HfPt2Zn2 (Fddd) | DFT-r2SCAN | plasma frequency 2.33 eV | rms Fermi velocity 4.64 ×10⁵ m/s | resistivity times mean free path 44.2 ×10⁻¹⁶ Ω m² | lowest plasma frequency 1.96 eV | highest plasma frequency 2.57 eV | resistivity times mean free path along best axis 37.3 ×10⁻¹⁶ Ω m²